Computed values

compound, symmetry, case, theory, remark, result
CoPd2, C2/m, -, DFT (PBEsol), -, mean density of states in a window of roughly ±0.2 eV centred on EF 0.953 states/eV per atom; electron spin polarization in an energy window around EF -71.04 %; maximum atom-resolved spin moment 2.030 Bohr magnetons
orthorhombic Cu5Pt2Ge, Pbam, "(100) surface plane, 13.1 Å thick film", r²SCAN+rVV10+SOC, -, mean density of states in a window of roughly ±0.2 eV centred on EF 0.333 states/eV per atom
TaMoS3Se, Cm, "sheet, 1 layer", DFT-LDA, -, mean density of states in a window of roughly ±0.2 eV centred on EF 0.496 states/eV per atom
monoclinic PtSe4, P21/c, -, DFT-LDA, -, mean density of states in a window of roughly ±0.2 eV centred on EF 0.336 states/eV per atom
Ag3Zn3Al2, C2/m, "(010) surface, 9.1 Å film", HSE06 hybrid DFT, -, mean density of states in a window of roughly ±0.2 eV centred on EF 0.287 states/eV per atom
monoclinic PtSeTe, P21/m, "(010) surface plane, 7.8 Å thick film", r2SCAN meta-GGA, -, mean density of states in a window of roughly ±0.2 eV centred on EF 0.566 states/eV per atom
orthorhombic Ta2HfC2, Immm, "(010) surface plane, 8.6 Å thick film", vdW-DF3-opt1, -, mean density of states in a window of roughly ±0.2 eV centred on EF 0.371 states/eV per atom
rock salt InSe, -, "(001) surface plane, 17.4 Å thick film", r²SCAN+SOC, -, mean density of states in a window of roughly ±0.2 eV centred on EF 0.414 states/eV per atom
Mg4Zn3, P63/m, "(0001) surface, 4.6 Å film", r²SCAN+D3(BJ)-ATM, "doubtful: the k-mesh, or the interpolation on it, may be too coarse", mean density of states in a window of roughly ±0.2 eV centred on EF 0.250 states/eV per atom
tetragonal Al3Cu4W, P4/mmm, -, DFT (PBEsol), -, mean density of states in a window of roughly ±0.2 eV centred on EF 0.286 states/eV per atom; elastic tensor component C11 220.6 GPa; elastic tensor component C12 115.2 GPa; elastic tensor component C13 158.7 GPa; elastic tensor component C33 143.8 GPa; elastic tensor component C44 90.85 GPa
CrIr5, P-62m, -, HSE06 hybrid DFT, -, mean density of states in a window of roughly ±0.2 eV centred on EF 0.558 states/eV per atom
tetragonal WTa5, P4/mmm, "(110) surface plane, 9.2 Å thick film", vdW-DF3-opt1, doubtful, mean density of states in a window of roughly ±0.2 eV centred on EF 1.027 states/eV per atom